Computed values

HSE06 run on Ga2SiS [I-42d], (110) surface, 5.9 Å film finished: computed band-gap energy = 0.83 eV
PET-OMat-S (machine-learned potential) run on Ti2Ru4Ni2AlSi3 [I4mm] (remark: doubtful: the cell and its end members may not have kept one structure) finished: ΔE_mix vs. P4mm TiRu2NiAl2 and P4mm TiRu2NiSi2 = -23.09 meV/atom
r²SCAN+rVV10 run on Sr3Ni4Cu4 [I-42m, tetragonal], Ca_Sr, 1 in 9 finished: substitution energy = -0.12 eV
GAM run on HfNi4Si2 [P4_2/mnm, tetragonal] finished: density of states within about 0.4 eV of the Fermi energy = 0.749 states/eV per atom